DD-PBE0 on HSE06 geometries gives the Y(La)–V(O) pair in hexagonal lanthanum sesquioxide (q = +1, S = 1/2, 6-fold coordinated O site with a mean La–O distance of 2.73 Å, approximate Cs symmetry) a net spin on all the La atoms of 0.62 electrons, a net spin on all the O atoms of 0.28 electrons and a net spin on all the Y atoms of 0.11 electrons.